## reaction MoO(Cp)* → Mo(Cp)* + O* on Mo(110)
optB88-vdW//rev-vdW-DF2 results
remark: the same calculation in rev-vdW-DF2 missed its lab check; the barrier may be too low, as DFT didn't follow the whole path
intrinsic activation energy of the surface step, from the adsorbed reactant: 0.60 eV

## AlN (P63mc), ordered alloy with B on 1 of 4 Al sites, wurtzite structure, neutral Al3BN4 cell of symmetry P3m1, B fills whole (0001) planes
DFT (r2SCAN) results
mean lattice parameter ⟨a⟩ (host-cell basis): 2.993 Å
c_avg (host-cell basis): 4.817 Å
misfit volume per B solute atom with respect to the pure host: -8.3 Å³

## the gas-phase dissociative ionization e⁻ + CF2ClBr → CF2Br⁺ + Cl + 2 e⁻
ωB97M-V//ωB97X-D3(BJ) results
thermodynamic threshold (T = 0 K): 11.75 eV

## BaPd2As2 (P4/mmm), r2SCAN structure
DFT (r2SCAN) results
⟨vF⟩: 8.22 ×10⁵ m/s

## Ta on free-standing 1L h-BN with a single-ring hexavacancy
rev-vdW-DF2 on r2SCAN+rVV10 geometries results
remark: the same calculation in r2SCAN+rVV10 missed its lab check
binding strength at the deepest site, measured from the isolated atom (positive if bound): 8.03 eV
most favourable site energy, adatom on the perfect sheet taken as zero: -7.37 eV

## (110) In0.5Ga0.5As capped with Al2O3, model's 18 Al atoms bonded to five O in the amorphous Al2O3 in a stack
PBEsol on HSE06 geometries results
remark: atoms' shifts narrowly missed their lab check; one small model of the interface; the alloy is an ordered stand-in; the frozen core made Al's shifts 12% off in test molecules
mean initial-state ΔBE(Al 2p) relative to the a-Al2O3 interior average: 0.03 eV
lowest initial-state Al 2p BE shift with respect to the average line position inside the a-Al2O3: -0.31 eV
Al 2p ΔBE_max (initial state, vs. a-Al2O3 interior mean): 0.26 eV

## β-Si3N4 (P63/m), B on Si's site next to C on N's site, charge +1, C1 symmetry, local vibrational mode: the 3rd highest of 3, in a phonon gap
DFT (r2SCAN) results
remark: its lab check passed, but had no case like this
harmonic isotope shift ν(¹³C) − ν(¹²C) for substitution of the defect C atom: -17.7 cm^-1
Δω_harm (¹⁴N → ¹⁵N at an N site 1.56 Å from the defect C): -5.2 cm^-1

## gas-phase dissociative ionization e⁻ + SnMe3(acac) → SnMe3 + acac⁺ (rearranged) + 2 e⁻, acac: acetylacetonato
PBE0-D3(BJ)//ωB97X-D3(BJ) results
remark: not checked against measurements
thermodynamic threshold (T = 0 K): 11.51 eV

## SiH3 + OH abstraction channel of the gas-phase O + SiH4 reaction
PBE0-D3(BJ)//ωB97X-D3(BJ) results
remark: the same calculation in ωB97M-V missed its lab check on activation energies; a structure keeps a stray imaginary mode
activation enthalpy ΔH‡ at 298 K for the triplet pathway from isolated reactants: -13.8 kJ/mol

## gaseous GeCpMe3⁻, doublet, in loosely held pieces, anion of: (cyclopentadienyl)trimethylgermane
ωB97X-D3(BJ) results
remark: the ion is at best metastable
closest Ge-C distance: 1.965 Å

## (Zn, Ta)-codoped AlN in the rocksalt structure (8.33% and 4.17% of cation sites, respectively), stress-free, one quasi-random Al42Zn4Ta2N48 cell
DFT (r2SCAN) results
remark: not checked against measurements
unit-cell edge length a: 4.091 Å

## SiH3(OH) on clean Cu(111), coverage 1.14 per nm², intact
r2SCAN+rVV10 results
remark: this method missed its lab check; at best metastable, as a reacted form is lower in r2SCAN+rVV10
ΔE_ads (negative means binding): -0.77 eV

## fluorite-type PtAl2 (Fm-3m)
DFT (PBEsol) results
remark: not checked against measurements
squared intraband plasma frequency in energy units, ħ²ω_p²: 64.1 eV²

## rock-salt MgO, oxygen divacancy (V_O–V_O), in its lowest form at each charge
DD-r2SCAN results
remark: the supercell may bias an open shell's anisotropy; not checked against measurements
lowest (most negative or least positive) strain derivative of the formation energy among defect orientations, (001) biaxial tension, charge state +1, Fermi level at the valence band maximum: -76 meV/%
max. slope of formation energy vs. (001) biaxial tensile strain across orientational variants of the defect, q = +1, EF = VBM: -57 meV/%
minimum ∂E_form/∂ε over orientations, uniaxial tension along [110] with lateral relaxation, charge state +1, Fermi level at Ev: -36 meV/%
maximum strain derivative of the defect formation energy over orientations, uniaxial tension along [110], charge state +1, Fermi level at the VBM: -20 meV/%

## pristine W(110), reaction [O]* + HfCp(NMe2)3 → NMe2* + [O]Hf(C5H5)(NMe2)2 (HfCp(NMe2)3 = (cyclopentadienyl)tris(dimethylamido)hafnium) at a full inhibitor layer of butanoic acid (bound by nPrCOOH → C4H7O* + O* + ½ H2; 4.0 per nm²), 1.48 nm² cell, gas at 10 Pa
transition-state theory on optB88-vdW//r2SCAN+rVV10 results
remark: not checked against measurements; from a constrained structure, not a true saddle; the final products' energy is unknown; with estimated vibrations
log10(r_net / s⁻¹) per site at 150 °C, competing reactions neglected: -40.8
log10(r_net / s⁻¹) per site at 250 °C, competing reactions neglected: -34.2
log10(r_net / s⁻¹) per site at 350 °C, competing reactions neglected: -29.9

## amorphous In-Ga oxide (In:Ga = 2:1), O atom (bonded to 3 In and 1 Ga; 3.00 Å from the defect) at interstitial H (charge -1; as H on metal; nearest metals In at 1.8 Å, In at 2.2 Å, In at 2.5 Å, In at 3.0 Å and In at 3.2 Å)
LAK on r2SCAN geometries results
remark: such values missed their lab check; a learned potential made the glass; usually not the lowest form at this charge; includes a lasting rearrangement of the glass
nuclear quadrupole coupling constant C_Q of ¹⁷O: 2.07 MHz

## hydroxylated cubic bixbyite In2O3(111) at a bridging OH coverage of 3.4 per nm², band of the In-O stretch of OH bonded to Hf and In (mixed with the skeletal bend at Hf bonded to three Cl and two O; skeletal bend at OH bonded to three In; one mode per cell) at the reacting site after the step O-H* + HfCl4 → O-HfCl3* + HCl, 1.8 nm² cell
DFT (PBEsol) results
remark: such values missed their lab check in r2SCAN+rVV10; the product may have lower forms; less sure, as it couples to atoms that were held
harmonic frequency: 387 cm^-1

## AlF* dissociation to Al* and F* on the Ru(0001) surface
RPBE//rev-vdW-DF2 results
remark: this method puts whole depositions too far uphill
ΔEr (each adsorbed species calculated separately): 1.92 eV

## 4-atom platinum cluster supported on hydroxylated α-Al2O3(0001) bearing 15.3 bridging OH per square nanometre, lowest form found, unreacted with the surface
HSE06+D3(BJ)//r2SCAN+rVV10 results
remark: the same calculation in r2SCAN+rVV10 missed its lab check
energy released per atom when isolated adatoms aggregate into the cluster (positive if exothermic): 1.38 eV
average energy per atom needed to remove all atoms of the cluster from the surface to vacuum as free atoms: 3.17 eV
fragmentation energy, N → 2 + 2 atoms, both fragments adsorbed: 2.82 eV

## production of OH⁻ plus Ti(OH)3 by dissociative attachment of a free electron to vapor-phase Ti(OH)4
r2SCAN-D4//ωB97X-D3(BJ) results
remark: not checked against measurements
thermodynamic threshold (T = 0 K): 3.05 eV

## tetragonal (P42/nmc) Hf0.5Zr0.5O2 with Sn on 6.25% of the cation sites, stress-free, one quasi-random Hf15Zr15Sn2O64 cell
DFT (r2SCAN) results
remark: the same calculation in r2SCAN+rVV10 missed its lab check; the tetragonal cell has distorted in this method
energy difference from the polar Pca2_1 phase, E − E(Pca2_1): 48.9 meV per formula unit

## tetragonal (P42/nmc) Hf0.5Zr0.5O2 with Al on 6.25% of the cation sites and compensating vacancies on 1.56% of the O sites, clamped to the polar phase's (001) plane at +1% biaxial strain, in its own lowest orientation, one quasi-random Hf15Zr15Al2O63 cell
DFT (PBEsol) results
remark: not checked against measurements; the tetragonal cell is distorted, and is tetragonal only on average
average ion-clamped dielectric constant ε∞: 5.09

## (0001) face of low quartz (SiO2), initially adsorbate-free and closed by Si–O–Si linkages, with HCl adsorbed to an areal density of 2.8 nm⁻², reaction HCl(g) → HCl(surface, split or whole), 1.44 nm² cell
r2SCAN+rVV10 results
remark: not checked against measurements; a rebuilt layer, which a real surface needn't reach
coverage-averaged reaction energy, 0 → this coverage: -0.68 eV
average reaction energy from 1.4 per nm² to this coverage: -0.53 eV

## cubic GaP, H interstitial (H_i), charge -1, no free-carrier scattering, 1e20 defects/cm³
r2SCAN + T-matrix and Boltzmann transport results
remark: this method missed its lab check on dopants that give free carriers; the defect's scattering is probably a little low
mean defect-induced phonon scattering rate at 0.5 THz: 0.016 ns⁻¹
mean defect-induced phonon scattering rate at 1 THz: 0.37 ns⁻¹
mean defect-induced phonon scattering rate at 1.5 THz: 7.0 ns⁻¹
mean defect-induced phonon scattering rate at 2 THz: 160 ns⁻¹
mean defect-induced phonon scattering rate at 3 THz: 56 ns⁻¹

## monoclinic HfO2 (P21/c), Sr on Hf's site next to interstitial H, net spin 1 μB at charge 0 and 0 μB at charge -1
HISS results
remark: one charge is never the lowest (negative U); such barriers missed their lab check, and real ones can be far lower
height of the crossing point above the initial-state minimum in the configuration coordinate diagram, electron capture at q = 0: 1.39 eV
ΔEb for e⁻ capture (Marcus), initial charge state 0: 2.02 eV

## NO* on N/Ti-terminated TiN(100), 1.07 nm² cell
rev-vdW-DF2 results
remark: the surface itself rearranges
work function at an adsorbate density of 13.0 nm⁻²: 6.09 eV
average Bader charge per adsorbate at a coverage of 13.0 nm⁻²: -0.37 e
work function at an adsorbate density of 14.9 nm⁻²: 6.18 eV
average Bader charge per adsorbate at a coverage of 14.9 nm⁻²: -0.36 e

## 3C-SiC (F-43m), Si-site Mo (Mo_Si)
hybrid DFT (HSE06) results
nearest-neighbour distance dNN of Mo (neighbour: C), charge +2: 1.94 Å
displacement of Mo from the lattice site in charge state +2: 0.01 Å
nearest-neighbour distance dNN of Mo (neighbour: C), charge +1: 1.98 Å
displacement of Mo from the lattice site in charge state +1: 0.00 Å
nearest-neighbour distance dNN of Mo (neighbour: C), charge 0: 2.01 Å
displacement of Mo from the lattice site in charge state 0: 0.01 Å

## loss of a C atom from CCHCHCC* to the Al/Rh-terminated RhAl(110) surface, leaving CHCHCC* + C*
optB88-vdW//rev-vdW-DF2 results
remark: the same calculation in rev-vdW-DF2 missed its lab check; the barrier may be too low, as DFT didn't follow the whole path
intrinsic activation energy of the surface step, from the adsorbed reactant: 2.05 eV

## Pca2₁ HfO2 with 6.25% Si on the cation sites, (001) film at 0% biaxial strain, one quasi-random Hf30Si2O64 cell
r2SCAN+rVV10 results
effective coordination number of silicon: 5.3
mean interatomic distance from Si to its bonded neighbors: 1.803 Å
effective coordination number of hafnium: 6.4
mean interatomic distance from Hf to its bonded neighbors: 2.116 Å
effective coordination number of oxygen: 3.1
mean interatomic distance from O to its bonded neighbors: 2.080 Å

## bcc-Ta(110)/fcc-Cu(111) heterostructure, the lowest in energy of 3 small samples, listed from the bottom up, matched at 10:14 surface cells, strained by up to 1.6%, each crystal's close-packed rows turned from the last one's by 9°, with about 50% of the atoms exchanged at random between the two interfacial planes
PBEsol + Landauer transport results
remark: the same calculation in r2SCAN missed its lab check on sharp joins of pure metals; the mixing is imposed, and needn't be stable
specific resistance: 1.07 fΩ m²
⟨R⟩ for electrons impinging from the bottom Ta lead: 68.6 %
average electron reflection coefficient, incident from the top Cu: 50.3 %
area-normalized Landauer conductance: 0.5542 ×10¹⁵ S/m²

## single ruthenium adatom on Co(0001) whose surface layer is a quarter Ge
transition-state theory on RPBE results
remark: not checked against measurements; functionals disagree on its spin; the added element's arrangement is assumed
k_hop per path along the easiest direction (T = 25 °C): 4.4e+08 s⁻¹
k_hop per path along the easiest direction (T = 100 °C): 2.2e+09 s⁻¹
k_hop per path along the easiest direction (T = 250 °C): 1.3e+10 s⁻¹
k_hop per path along the easiest direction (T = 400 °C): 3.7e+10 s⁻¹

## ScF3(100) at its fivefold site, reaction Sc(CH3)2* + F* → Sc vacancy + ScF(CH3)2(g) at a top Sc atom (originally bonded to 5 F), 1.62 nm² cell
rev-vdW-DF2//r2SCAN+rVV10 results
remark: not checked against measurements; the vacancy's form may be peculiar to r2SCAN+rVV10
ΔE_des of the etch product: 4.14 eV